Calculated properties

r²SCAN gives the Ge₇C (010) surface (Cm) (9.5 Å film) an electron affinity of 4.62 eV.